First-principles data

[r²SCAN] LiMn6P4 (space group P-6m2): magnetization M = 0.0 μB/atom
[r²SCAN] K2NF7 (space group P-1): magnetization M = 0.2 μB/atom
[r²SCAN] MnPtAu2 (space group P4/mmm): magnetization M = 0.0 μB/atom
[r2SCAN+rVV10] TlAm2Cl6 (space group P-31m): magnetization M = 1.4 μB/atom